Computed values

| formula | space group | case | theory | remark | result | experimental value |
|---|---|---|---|---|---|---|
| Si6CN7 | Pm | close pair | DFT-PBEsol | - | closest separation of the C atom pair 2.864 angstrom | - |
| monoclinic Au4 Ti1 | C2/m, #12 | silver substituting for gold, sublattice concentration 1/24 | DFT-PBE | doubtful: it includes the strain energy of another functional's geometry | energy of substitution 0.2 eV | - |
| trigonal Pt3 S6 Se2 Sn1 | P3m1, #156 | antimony substituting for selenium (site 2 of 2), sublattice concentration 1/6 | DFT (LDA) | doubtful: it includes the strain energy of another functional's geometry | energy of substitution 0.6 eV | - |
| InScZnO4 | R3m | (11-20) surface, 8.5 Å film | DFT-PBEsol | - | mean NN distance 1.986 angstrom; slab thickness between the outermost nuclei 6.975 angstrom; shortest interatomic distance 1.881 angstrom | - |
| tetragonal ordered Hf0.2Ti0.8N | I4/m, #87 | - | DFT-PBEsol | - | D(E) averaged from about 0.2 eV below to about 0.2 eV above E_F 0.421 states/eV per atom | - |
| HfSnO4 | P21/c | (010) surface, 9.6 Å film | DFT-PBEsol | - | ionisation energy 7.9 eV | - |
| hexagonal gallium(II) sulfide | P-6m2, #187 | 2D sheet, 2L | DFT (LDA) | - | electron affinity 4.0 eV | - |
| MgO | Fm-3m | (001) surface, 4.2 Å film | DFT-r2SCAN | - | ionisation energy 5.5 eV | MgO (Fm-3m): ionisation energy 9.1 eV (UPS) |